Calculated properties

r2SCAN run on triclinic Li4SnSiS6 in No. 1 finished: Li2SiS3–Li2SnS3 mixing energy (Cc endmembers as reference) = 2.791 meV/atom